First-principles data

the gas-phase protolysis V(N(CH3)2)4 + CH3OH → V(N(CH3)2)3(CH3O) + HN(CH3)2 | ωB97X-D3(BJ) | reacting V-N bond length in reactant 1: 1.85 Å | Mayer's bond order for the reacting vanadium-nitrogen bond in the first-listed reactant: 0.95 | Hirshfeld charge of V in the first reactant: 0.43 e | bond distance d(H–O) (reactant 2, reacting bond): 0.96 Å | MBO(H–O) for the reacting bond in the second reactant: 0.98